First-principles data

Compound  Space group  Functional  Magnetization M [Bohr magnetons per atom]
LaCoGe  P4/nmm  PBEsol  0.12